formula & symmetry & case & functional & remark & result \\
\hline
reactant complex of the gas-phase ligand exchange SiH(N(CH3)2)3 + BH3 → SiH2(N(CH3)2)2 + BH2N(CH3)2 & - & in the singlet electronic state & PW6B95-D3(BJ)//ωB97X-D3(BJ) & not checked against measurements & relative enthalpy at 298 K (vs. separated reactants) -127.5 kJ mol⁻¹ \\
InP & - & substitutional Bi impurity at the In site (Bi$_\text{In}$), most stable geometry for each charge state & r2SCAN & one charge would lose its carrier to a band & (2+/1+) level relative to the valence band maximum 0.00 eV; pressure coefficient of ε(+2/+1) − E$_{V}$ 4 meV/GPa; d[E$_{C}$ − ε(+2/+1)]/dP 81 meV/GPa \\
V_O–N complex near the SiO$_{2}$/GaN(1-100) interface & - & depth in a-SiO$_{2}$ = 0.7 Å, relative to interface 1 & HSE06 & one site in one model; this method missed its lab check & A$_{iso}$(14N) of the atom with the highest spin population, q = 0 34.5 MHz \\
corundum (Al$_{2}$O$_{3}$) & - & substitutional Ta impurity at the Al site (Ta$_\text{Al}$), charge state 0, 2 unpaired spins, defect concentration 1e20 cm⁻³ & PBEsol (partly with r2SCAN force constants) + T-matrix and Boltzmann transport & the same calculation in r2SCAN missed its lab check; leaves out scattering by the defect's spin or reorientation; sensitive to a small gap between the defect's levels & avg. phonon-defect relaxation rate 1/τ$_{def}$ (f = 2 THz) 6.9 ns⁻¹; avg. phonon-defect relaxation rate 1/τ$_{def}$ (f = 3 THz) 140 ns⁻¹; avg. phonon-defect relaxation rate 1/τ$_{def}$ (f = 4 THz) 460 ns⁻¹; avg. phonon-defect relaxation rate 1/τ$_{def}$ (f = 6 THz) 160 ns⁻¹; avg. phonon-defect relaxation rate 1/τ$_{def}$ (f = 8 THz) 140 ns⁻¹; avg. phonon-defect relaxation rate 1/τ$_{def}$ (f = 12 THz) 140 ns⁻¹ \\
glassy La$_{2}$Si$_{2}$O$_{7}$ & - & one Ar atom, at one cell's bottleneck, in a ring of 2 La, 4 Si and 6 O atoms, centred 1.58 Å from the nearest atom of the undisturbed glass, closest contact Ar to Si 2.64 Å, at the transition state & r2SCAN+rVV10 & a learned potential made the glass; bonds of the glass change; one of the path's saddles is unconfirmed, so the barrier may be too low & QTAIM charge of Ar -0.04 e; max. glass-atom displacement 1.49 Å; glass strain energy 1.88 eV \\
polar orthorhombic (Pca21) HfO2 with Er on 6.25% of the cation sites and compensating vacancies on 1.56% of the O sites & - & clamped to the polar phase's (111) plane at 0% biaxial strain, in its own lowest orientation, one quasi-random Hf30Er2O63 cell & LDA & not checked against measurements & relative energy with respect to the ferroelectric Pca2_1 film 0.0 meV per formula unit \\
monoclinic HfO$_{2}$(001) after amination, bearing bridging NH$_{2}$ at 3.8 nm⁻² and bridging OH at 3.8 nm⁻² & - & band of the twist of NH2 bonded to two Hf (mixed with the wag of NH2 bonded to two Hf; one mode per cell) at the reacting site before the step N-H* + SiMe3(NMe2) → N-SiMe3* + HNMe2, simulation cell of 1.1 nm² & rev-vdW-DF2 & not checked against measurements; less sure, as it couples to atoms that were held & integrated IR absorption intensity per cell, polarised along the surface normal 0.2 km/mol \\
rutile SnO$_{2}$ & P4$_{2}$/mnm, tetragonal & diffusion of the S$_\text{O}$-v$_\text{O}$ complex, path: the lowest for long-range travel along one line, charge +2 & r2SCAN & a rival form or path lies close; not checked against measurements & activation volume for migration (positive when the barrier increases with pressure) -0.5 Å³; slope of migration energy vs. tensile biaxial strain in the (001) plane 82 meV/%; lowest (signed) strain coefficient of the migration energy among orientations, under uniaxial tension along [100] -65 meV/%; maximum strain derivative of the migration barrier over orientations, uniaxial stress along [100] (tensile strain positive) 98 meV/% \\
rhombohedral LaAlO$_{3}$ & R-3c, rhombohedral & Ar interstitial (Ar$_\text{i}$) & DD-RSH-CAM & the carriers may be the host's own; r2SCAN misplaces the host's 4f levels; a lower state may be missing; the host's gap may be too wide; this method missed its lab check & (2+/0) level relative to the valence band maximum 3.26 eV; (2+/0) level's depth below the conduction band minimum 3.16 eV \\
ordered GeSe$_{0.25}$S$_{0.75}$ & P-1, triclinic & Pd interstitial (Pd$_\text{i}$), ordered structure, atoms exchanged with the bulk elements & HSE06 & a lower state may be missing; a hybrid suits this metal reservoir poorly; not checked against measurements & midgap formation energy 0.19 eV; energetically most favorable charge state, Fermi level halfway between VBM and CBM 0.00 e; E$_{f}$(q = +2, E$_{F}$ = E$_{VBM}$) -0.46 eV; E$_{f}$(q = +1, E$_{F}$ = E$_{VBM}$) -0.17 eV; E$_{f}$(q = 0, E$_{F}$ = E$_{VBM}$) 0.19 eV \\
(101) face of α-cristobalite SiO$_{2}$ carrying 2.4 OTMS and 2.4 OH per nm² & - & one impact of a neutral 25 eV Ar atom, incident along the normal, aimed at a point 0.1 Å from the highest Si atom, on a line that passes 0.87 Å from H 2.2 Å above the top and 1.28 Å from C 1.2 Å above the top, slab at 0 K, at the moment of the greatest force on the projectile & r2SCAN molecular dynamics & one trajectory, not a mean & force acting on the projectile 27.9 eV/Å; projectile distance to the closest silicon atom 1.64 Å; projectile depth d below the host's uppermost atom (d < 0 above it) -1.43 Å \\
antipolar orthorhombic (Pbca) ZrO2 with Mg on 3.12% of the cation sites and Nb on 6.25% of the cation sites & - & stress-free, one quasi-random Zr29Nb2MgO64 cell & r2SCAN+rVV10 & not checked against measurements & theoretical bandgap energy (counting any defect levels) 3.6 eV \\
a-InGaZnO (In:Ga:Zn = 2:1:3) & - & Zn atom (bonded to 5 O at 1.95 to 2.16 Å), pristine structure from quench run 4 & r2SCAN & such values missed their lab check; a learned potential made the glass & C_Q(⁶⁷Zn) 10.0 MHz; EFG asymmetry parameter η 0.10 \\
O vacancy plus Cl close to the interface between monoclinic-phase HfO$_{2}$(001) and amorphous SiO$_{2}$ & - & 0.7 Å from interface 1 in m-HfO$_{2}$ & HSE06 & one site in one model & integrated spin density in charge state -1 0.00 Bohr magnetons; shortest interatomic distance from the Cl atom to a bonded neighbour, Hf, charge state -1 2.377 Å; IAO partial charge on Cl (charge state -1) -0.20 e \\
hexagonal La$_{2}$O$_{3}$ & - & substitutional Si impurity at the La site neighboring a substitutional Sr impurity at the La site (Si$_\text{La}$–Sr$_\text{La}$), charge +1, spin 1/2, about C1 symmetry, nucleus: Si with 4 O at 1.65 to 1.67 Å, part of the defect, 3.4 Å from the atom with the most spin & PBEsol on HSE06 geometries & a lower, rearranged state exists & spin density integrated over the atom's Voronoi cell 0.001 electrons \\
GaSb (F-43m) with Pb on 3.12% of the Ga sites (5.5×10²⁰ cm⁻³) & - & periodic array of neutral dopants, at the undoped r2SCAN+rVV10 lattice, no spin-orbit coupling & TASK on r2SCAN geometries & not checked against measurements; its carriers are neither clearly free nor bound & theoretical doping-induced change in the separation of the host-like conduction and valence band edges -0.071 eV \\
GaN & - & substitutional Mn impurity at the Ga site neighboring a substitutional Sn impurity at the Ga site (Mn$_\text{Ga}$–Sn$_\text{Ga}$), charge 0, spin 5/2, about C1 symmetry, nucleus: Ga with 4 N at 1.90 to 1.98 Å, 3.23 Å from the atom with the most spin, the lower in isotropic coupling's size of 2 such & HSE06 & - & C$_{Q}$(⁶⁹Ga) 16.0 MHz; EFG asymmetry parameter η 0.81; spin density integrated over the atom's Voronoi cell 0.008 electrons; s-projected spin magnetization within the atom's PAW sphere 0.002 electrons; site-projected net spin of p character (PAW sphere) 0.004 electrons; N$_{d}$↑ − N$_{d}$↓ in the atom's PAW sphere 0.002 electrons \\
HfO$_{2}$(-111) (monoclinic, fluorinated surface, 18.3 F/nm²) & - & reaction Hf* + 4 F* + H(Me2amd)(g) → Hf vacancy + HfF3(Me2amd)(g) + HF(g) (Me2amd = N,N'-dimethylacetamidinate) at a top Hf atom (originally bonded to 6 F; already out on the surface, 6.3 Å from its lattice site), with surface reconstruction, 1.31 nm² surface cell & HSE06-D3(BJ)//r2SCAN+rVV10 & r2SCAN+rVV10 missed its lab check on which materials etch; the surface has many rebuilt forms, and lower ones may exist; the surface is metastable, as it has a lower form & overall reaction energy, normalised to the number of atoms removed 2.60 eV \\
TaN & P-62m, hexagonal & solute Pd atoms, chemical potentials bounded by the elemental phases or spontaneous vacancy formation, competing compounds not considered & PBEsol on r2SCAN geometries & not checked against measurements; may not be converged with the cell's size; this route is in doubt & activation energy for interstitial diffusion at equilibrium under Ta-rich conditions, referenced to the most stable site 6.89 eV; activation energy for interstitial diffusion at equilibrium under N-rich conditions, referenced to the most stable site 9.58 eV \\
AlN & - & substitutional W impurity at the Al site (W$_\text{Al}$), charge 0, spin 3/2, about Cs symmetry, nucleus: N with 3 Al at 1.86 to 1.88 Å and 1 W at 2.18 Å, 2.18 Å from the atom with the most spin & HSE06 & the ground state is unsure & ¹⁴N isotropic hyperfine coupling constant 7.68 MHz; dipolar hyperfine coupling T of ¹⁴N (A∥ = A$_{iso}$ + 2T) 0.54 MHz; ¹⁴N nuclear quadrupole coupling constant 0.22 MHz; EFG asymmetry parameter η 0.72; spin density integrated over the atom's Voronoi cell 0.145 electrons; s-projected spin magnetization within the atom's PAW sphere 0.008 electrons \\
TiCp2(NH) adsorbed on N/Ti-terminated TiN(100) & - & - & rev-vdW-DF2 & - & nearest surface N distance from adsorbate Ti 2.04 Å; shortest bond from adsorbate Ti to surface Ti 2.83 Å; nearest surface Ti distance from adsorbate C 2.41 Å; nearest surface Ti distance from adsorbate N 2.04 Å; max. Ti-C bond length (adsorbate) 2.42 Å; Ti–H bond distance in the adsorbate 1.95 Å \\
a 6-layer stack of MoS2 in AbA CaC AbA BcB AbA BcB stacking & - & sites lettered from the bottom, anions in capitals & rev-vdW-DF2 with spin-orbit coupling & not checked against measurements & layer-resolved VBM weight (layer 6, numbered bottom to top) 5 %; conduction band edge E$_{c}$ at 0.56 of the Γ–K distance from the zone center, relative to the vacuum level on the upper side -4.677 eV; CBM weight on layer 1 from the bottom 12 %; CBM weight on layer 2 from the bottom 37 %; CBM weight on layer 3 from the bottom 28 %; CBM weight on layer 4 from the bottom 13 % \\
cubic Y$_{2}$O$_{3}$ & Ia-3, cubic & substitutional Ge impurity at the Y site neighboring a substitutional Si impurity at the Y site (Ge$_\text{Y}$–Si$_\text{Y}$), charge +1, spin 1/2, on the Y site with 6 O at a mean 2.28 Å and the Y site with 6 O at a mean 2.28 Å, about C1 symmetry, nucleus: O with 1 Ge at 1.82 Å and 2 Y at 2.24 to 2.30 Å, 1.82 Å from the atom with the most spin & r2SCAN on HSE06 geometries & this charge is never the stable one & oxygen-17 quadrupole coupling constant (QCC) -5.39 MHz; spin density integrated over the atom's Voronoi cell 0.092 electrons \\
H-decorated N vacancy near the interface of Al$_{0.25}$Ga$_{0.75}$N grown pseudomorphically on GaN(0001) & - & 1.6 Å into the Al0.25Ga0.75N from interface 2, the N face, (000-1), of GaN against Al0.25Ga0.75N & HISS & one site in one model; the passivant doesn't stay bonded at the defect; not checked against measurements & detachment energy of hydrogen as a free atom, with the charge state staying at +2 3.53 eV; E$_{bind}$(H) (relative to the isolated atom, ε$_{F}$ at the VBM of GaN, positive if exothermic) 2.63 eV; energy gain on capture of a neutral H atom from vacuum (Fermi level at the centre of the GaN gap, positive if exothermic) 2.33 eV \\
Ru$_{2}$Al$_{3}$ & I4/mmm, tetragonal & vacancy-assisted Rh migration, starting pair Rh_Al–V_Al, lowest pair with Rh at Ru's site, elemental or spontaneous-vacancy rich limits, no competing compounds & PBEsol on r2SCAN geometries & the same calculation in r2SCAN missed its lab check; an upper bound; diffusion in real samples may be far faster & diffusion activation energy at the equilibrium vacancy concentration under Ru-rich conditions 2.71 eV; diffusion activation energy at the equilibrium vacancy concentration under Al-rich conditions 3.83 eV \\
hexagonal BN & - & substitutional Be impurity at the B site neighboring a substitutional Be impurity at the B site (Be$_\text{B}$–Be$_\text{B}$), at the measured lattice, charge -1, spin 1/2, about C2 symmetry, nucleus: N with 2 B at 1.41 Å and 1 Be at 1.56 Å, 2.59 Å from the atom with the most spin, mean of 2 alike & HSE06 & - & ¹⁴N HFC principal value A$_{ii}$ (lowest in magnitude) 3.46 MHz; ¹⁴N principal hyperfine coupling constant (middle by magnitude) 3.63 MHz; A(¹⁴N) principal value (largest in magnitude) 11.5 MHz; core contribution to A$_{iso}$(¹⁴N) -2.41 MHz \\
isolated neutral La–Pb atom pair & - & lowest-lying electronic state obtained & scalar-relativistic r2SCAN & - & E$_{HOMO}$ at R = 1.5 Å -2.75 eV; E$_{HOMO}$ at R = 1.6 Å -2.81 eV; E$_{HOMO}$ at R = 1.8 Å -3.10 eV; E$_{HOMO}$ at R = 2 Å -3.26 eV; E$_{HOMO}$ at R = 2.2 Å -3.24 eV; E$_{HOMO}$ at R = 2.4 Å -3.50 eV \\
amorphous In-Ga-Zn oxide (In:Ga:Zn = 1:1:2) & - & In atom (bonded to 4 O at 2.03 to 2.21 Å), defect-free, quenched sample 8 & r2SCAN & such values missed their lab check, which had only other elements; a learned potential made the glass & QCC C_Q for In-115 -374 MHz; EFG asymmetry parameter η 0.49 \\
bare Co(0001) surface & - & C atom (bonded to H and 2 C, and to 3 Co of the surface; one of 2 alike) of intact adsorbed Mo(C6H6)2, adsorbed at an areal density of 1.19/nm² & RPBE ΔSCF on r2SCAN+rVV10 geometries & its lab check passed, but had no case like this; partly dissociated, with a bond stretched by over 18% & BE(C 1s) relative to the Fermi edge with single-line experimental calibration 284.64 eV \\
a single Ag adatom on bare TaC(100) & - & - & transition-state theory on r2SCAN+rVV10 & this method missed its lab check on barriers; only a scale, as the barrier is under 3 kT & Γ$_{hop}$ per path in the easiest direction at 25 °C 4.3e+10 s⁻¹; Γ$_{hop}$ per path in the easiest direction at 100 °C 7.4e+10 s⁻¹; Γ$_{hop}$ per path in the easiest direction at 250 °C 1.4e+11 s⁻¹; Γ$_{hop}$ per path in the easiest direction at 400 °C 1.9e+11 s⁻¹ \\
reactant complex of the gas-phase ligand exchange Ni(acac)2 + SiH2I2 → Ni(acac)I + SiH2IOC(CH3)(CHC(CH3)(O)) & - & triplet; acac: acetylacetonate & r2SCAN-D4//ωB97X-D3(BJ) (ωB97X-V for some structures) & not checked against measurements; a ground state's spin is unsure & relative enthalpy at 298 K (vs. separated reactants) -35.4 kJ mol⁻¹ \\
amorphous Ga-Zn-O with Ga:Zn = 5:1 & - & Ga atom (neighbours O at 1.82, 1.87, 1.94 and 1.97 Å; nearest metal Ga at 2.84 Å; 1.64 Å from the defect) at an O vacancy with one H 2.3 Å away (charge 0; as H on metal; the missing O was bonded to 3 Ga; the metals nearest to the vacant site are Ga at 1.6 Å, Ga at 1.7 Å, Ga at 1.9 Å, Zn at 3.2 Å and Ga at 3.3 Å) & LAK on r2SCAN geometries & a learned potential made the glass; this form is never the stable one in HSE06 & s-projected atomic spin population (PAW sphere) 0.034 electrons; spin-up minus spin-down p occupancy of the atom's PAW sphere 0.034 electrons; d component of the site-projected spin magnetisation (PAW sphere) 0.013 electrons \\